Computed values

MgSc3O (Pm-3m), +3% shear strain between [110] and [001] / HSE / theoretical VBM–CBM gap 0.00 eV
PdSO4 (C2/c) / DSH / theoretical VBM–CBM gap 5.47 eV
Li₃SO₄F (P-43m) / r²SCAN / theoretical VBM–CBM gap 7.25 eV
SC16 GaAs, +2.25% biaxial strain in the (111) plane / HSE / theoretical VBM–CBM gap 0.00 eV; vs lab value: unstrained GaAs (cubic, F-43m): band gap 1.35 eV
Li₂SiN₂ (I4/mmm) / DFT-LDA / theoretical VBM–CBM gap 0.68 eV
Rb2Na2HfTe4 (C222) / HISS / theoretical VBM–CBM gap 3.07 eV
FrNiH (Cmcm) / HSE (remark: doubtful) / theoretical VBM–CBM gap 0.41 eV
beta1-Cu₃Al (Fm-3m), +2% uniaxial strain along [001] / DFT-LDA / theoretical VBM–CBM gap 0.00 eV